| Crystal | Case | Theory | Remark | Shortest bond from adsorbate H to surface Ti [Å] |
|---|---|---|---|---|
| Ta(NMe2)5 adsorbed on bare TiN(111), ending in Ti | coverage 0.68 per nm², intact | rev-vdW-DF2 | at best metastable, as a reacted form is lower in r2SCAN+rVV10 | 2.13 |